Simulation summary

The B–Co complex (B(Si)–Co(i)) in diamond cubic elemental silicon (charge 0, spin 1, about C3v symmetry, nucleus: Si with 4 Si at 2.35 to 2.37 Å, 4.4 Å from the atom with the most spin, mean of 6 alike) was studied in r2SCAN on HSE06 geometries, where its Voronoi atomic spin population ρ equals 0.008 electrons.